First-principles data

bilayer of PtSSe (Se-Pt-S from the bottom) on H-MoTe2 midway between AbA BaC and AbA CbA stacking, registry given bottom first, anions in caps, strained to a shared lattice constant a | rev-vdW-DF2 (remark: not checked against measurements; sensitive to the choice of valence shells) | E − E(AbA BaC) 27.75 meV per unit cell | interlayer spacing d (between the facing atomic planes) 3.385 angstrom